Formula; Case; Theory; Remark; Result
bare W(110) slab; "reaction [S]* + SiH(NMe2)3 → NMe2* + [S]SiH(NMe2)2* (SiH(NMe2)3 = tris(dimethylamino)silane) at a full inhibitor layer of butanethiol (bound by BuSH → C4H9* + S* + ½ H2; 2.7 per nm²), 10 Pa gas pressure, 1.48 nm² cell"; transition-state theory on rev-vdW-DF2//r²SCAN+rVV10; "not checked against measurements; an unconfirmed saddle; the product can fall back, so it assumes a further step that takes 1 s; the separated products may be too high; with estimated vibrations"; "common logarithm of the net per-site reaction rate in s⁻¹ at 150 °C, competition from other reactions ignored -31.0; common logarithm of the net per-site reaction rate in s⁻¹ at 250 °C, competition from other reactions ignored -27.3; common logarithm of the net per-site reaction rate in s⁻¹ at 350 °C, competition from other reactions ignored -25.6"
amorphous Si3N4 surface with 4.3 NH2 nm⁻² and 4.3 NH nm⁻²; reaction N-H* + Si2H6 → N-SiH3* + SiH4, 10 Pa gas pressure, 1.16 nm² cell; transition-state theory on ωB97M-V//r²SCAN+rVV10; "r2SCAN+rVV10 missed its lab check on sticking probabilities; a lower path may exist; its edge-sharing tetrahedra may be unusually reactive; one patch of a glass that a learned potential made; the slab has a lower form; with estimated vibrations"; "common logarithm of the net per-site reaction rate in s⁻¹ at 150 °C, competition from other reactions ignored -9.8; common logarithm of the net per-site reaction rate in s⁻¹ at 250 °C, competition from other reactions ignored -7.7; common logarithm of the net per-site reaction rate in s⁻¹ at 350 °C, competition from other reactions ignored -6.3; common logarithm of the net per-site reaction rate in s⁻¹ at 450 °C, competition from other reactions ignored -5.3"
amorphous SiO2 film surface with an areal OH density of 4.1/nm²; "reaction C4H12NSi* + H2O → C4H13NOSi + H* at a full inhibitor layer of bis(dimethylamino)dimethylsilane (bound by SiMe2(NMe2)2 + H* → SiC4H12N* + C2H7N; 2.1 per nm²), 10 Pa gas pressure, 1.45 nm² cell"; transition-state theory on optB88-vdW//r²SCAN+rVV10; "r2SCAN+rVV10 missed its lab check on layers' densities and losses; one patch of a glass that a learned potential made; the loss may only thin the layer; the slab has a lower form"; "common logarithm of the net per-site reaction rate in s⁻¹ at 150 °C, competition from other reactions ignored -11.6; common logarithm of the net per-site reaction rate in s⁻¹ at 250 °C, competition from other reactions ignored -9.4; common logarithm of the net per-site reaction rate in s⁻¹ at 350 °C, competition from other reactions ignored -7.9; common logarithm of the net per-site reaction rate in s⁻¹ at 450 °C, competition from other reactions ignored -6.8"
amorphous Al2O3 with 7.2 OH per nm²; reaction O-H* + HfCp2Me2 → O-Hf(C5H5)Me2* + CpH (HfCp2Me2 = bis(cyclopentadienyl)dimethylhafnium), 1.11 nm² cell, gas at 10 Pa; transition-state theory on optB88-vdW//r²SCAN+rVV10; "r2SCAN+rVV10 missed its lab check on sticking probabilities; a lower path may exist; includes a surface proton's move; one patch of a glass that a learned potential made; the slab has a lower form; with estimated vibrations"; "common logarithm of the net per-site reaction rate in s⁻¹ at 150 °C, competition from other reactions ignored 1.9; common logarithm of the net per-site reaction rate in s⁻¹ at 250 °C, competition from other reactions ignored 1.0; common logarithm of the net per-site reaction rate in s⁻¹ at 350 °C, competition from other reactions ignored 0.4; common logarithm of the net per-site reaction rate in s⁻¹ at 450 °C, competition from other reactions ignored 0.0"
silicon (100) surface, 2×1 dimer reconstruction, with one hydrogen atom on each dimer atom; reaction Si-H* + HfCp(NMe2)3 → Si-NMe2* + HfH(C5H5)(NMe2)2 (HfCp(NMe2)3 = (cyclopentadienyl)tris(dimethylamido)hafnium), 10 Pa gas pressure, 1.18 nm² cell; transition-state theory on rev-vdW-DF2//r²SCAN+rVV10; "this method missed its lab check on sticking probabilities; a lower path may exist; with estimated vibrations"; "common logarithm of the net per-site reaction rate in s⁻¹ at 150 °C, competition from other reactions ignored -9.2; common logarithm of the net per-site reaction rate in s⁻¹ at 250 °C, competition from other reactions ignored -7.9; common logarithm of the net per-site reaction rate in s⁻¹ at 350 °C, competition from other reactions ignored -7.0; common logarithm of the net per-site reaction rate in s⁻¹ at 450 °C, competition from other reactions ignored -6.3"
amorphous HfO2 film surface with an areal OH density of 6.7/nm²; "reaction O-H* + HfCl4 → O-HfCl3* + HCl at a full inhibitor layer of ethanethiol (bound by EtSH + OH* → C2H5S* + H2O; 3.3 per nm²), less one molecule per cell,, 10 Pa gas pressure, 1.19 nm² cell"; transition-state theory on rev-vdW-DF2//r²SCAN+rVV10; "not checked against measurements; one patch of a glass that a learned potential made; with estimated vibrations"; "common logarithm of the net per-site reaction rate in s⁻¹ at 150 °C, competition from other reactions ignored -2.4; common logarithm of the net per-site reaction rate in s⁻¹ at 250 °C, competition from other reactions ignored 0.5; common logarithm of the net per-site reaction rate in s⁻¹ at 350 °C, competition from other reactions ignored 1.7"
bare Ru(0001) slab; "reaction HfCp(NMe2)3 → Hf(C5H5)(NMe2)2* + NMe2* (HfCp(NMe2)3 = (cyclopentadienyl)tris(dimethylamido)hafnium) at a full inhibitor layer of pivalic acid (bound by tBuCOOH → C5H9O2* + ½ H2; 3.8 per nm²), less one molecule per cell,, 10 Pa gas pressure, 1.57 nm² cell"; transition-state theory on r²SCAN+rVV10; "not checked against measurements; the inhibitors move aside, over an unknown barrier; the product can fall back, so it assumes a further step that takes 1 s; with estimated vibrations"; "common logarithm of the net per-site reaction rate in s⁻¹ at 150 °C, competition from other reactions ignored -22.0; common logarithm of the net per-site reaction rate in s⁻¹ at 250 °C, competition from other reactions ignored -21.7; common logarithm of the net per-site reaction rate in s⁻¹ at 350 °C, competition from other reactions ignored -21.5"
clean TiN (100) facet; "reaction Ru(EtCp)2 → C14H17Ru* + H* (by C-H scission, on the surface's metal atoms; Ru(EtCp)2 = bis(ethylcyclopentadienyl)ruthenium) at a full inhibitor layer of CF3COOH (bound by CF3COOH → C2O2F3* + ½ H2; 5.6 per nm²), 10 Pa gas pressure, 1.78 nm² cell"; transition-state theory on r²SCAN+rVV10; "not checked against measurements; from a constrained structure, not a true saddle; the final products' energy is unknown; with estimated vibrations"; "common logarithm of the net per-site reaction rate in s⁻¹ at 150 °C, competition from other reactions ignored -41.3; common logarithm of the net per-site reaction rate in s⁻¹ at 250 °C, competition from other reactions ignored -33.6; common logarithm of the net per-site reaction rate in s⁻¹ at 350 °C, competition from other reactions ignored -28.3"
bare Cu(111); "reaction [C2H3O2]* + Hf(NO3)4 → NO3* + [C2H3O2]Hf(NO3)3* at a full inhibitor layer of acetic acid (bound by AcOH → C2H3O2* + ½ H2; 6.7 per nm²), less one molecule per cell,, 1.48 nm² cell, gas at 10 Pa"; transition-state theory on rev-vdW-DF2//r²SCAN+rVV10; "not checked against measurements; from a constrained structure, not a true saddle; the product can fall back, so it assumes a further step that takes 1 s; the top may be a constrained point on the way into the layer; with estimated vibrations"; "common logarithm of the net per-site reaction rate in s⁻¹ at 150 °C, competition from other reactions ignored -2.0; common logarithm of the net per-site reaction rate in s⁻¹ at 250 °C, competition from other reactions ignored -4.3; common logarithm of the net per-site reaction rate in s⁻¹ at 350 °C, competition from other reactions ignored -5.9"
hydroxylated m-ZrO2(-111) with 4.5 bridging OH/nm²; "reaction O-H* + HfCl4 → O-HfCl3* + HCl at a full inhibitor layer of acetylacetone (enol) (bound by Hacac + OH* → C5H7O2* + H2O; 3.0 per nm²), 10 Pa gas pressure, 1.33 nm² cell"; transition-state theory on ωB97M-V//r²SCAN+rVV10; "not checked against measurements; from a constrained structure, not a true saddle; with estimated vibrations"; "common logarithm of the net per-site reaction rate in s⁻¹ at 150 °C, competition from other reactions ignored 1.4; common logarithm of the net per-site reaction rate in s⁻¹ at 250 °C, competition from other reactions ignored 1.0; common logarithm of the net per-site reaction rate in s⁻¹ at 350 °C, competition from other reactions ignored 0.9"